DFT results

Mg7Hg8AlO16 [C2/m, #12] by r2SCANh => formation energy from the elements -1.69 eV/atom
Ti4WC5 [R-3m] by r2SCAN+rVV10 => formation energy from the elements -0.83 eV/atom
Ga4SnSb2Se [I-4, #82] by r2SCAN => formation energy from the elements -0.23 eV/atom
SiO2 [P6_222, #180] by r2SCAN => formation energy from the elements -3.01 eV/atom; vs measured: SiO2 (alpha, P3121): formation enthalpy -910.94 kJ/mol, or -3.1471 eV/atom (298 K)
CrTiSbO6 [P4_2nm, #102] by HSE06 => formation energy from the elements -2.28 eV/atom
ordered In0.125Ga0.875Sb [F-43m, #216] by r2SCAN => formation energy from the elements -0.23 eV/atom
La2MgCu2 [P4/mbm, #127] by r2SCAN+rVV10 => formation energy from the elements -0.16 eV/atom
Ga2IrO6 [Pnnm, #58] by r2SCAN => formation energy from the elements -1.36 eV/atom